Simulation summary

low-density a-InGaZnO₄ (ρ = 5.53 g/cm³), O atom (bonded to 3 In and 1 Zn; 3.57 Å from the defect) at interstitial H (charge +1; as a hydroxyl; nearest metals In at 2.6 Å, In at 2.6 Å, In at 2.7 Å, Ga at 2.8 Å and Ga at 2.8 Å) by r2SCAN (remark: such values missed their lab check; a learned potential made the glass; includes a lasting rearrangement of the glass) -> electric quadrupole coupling constant C_Q of the O-17 nucleus -2.67 MHz, quadrupole asymmetry parameter η 0.47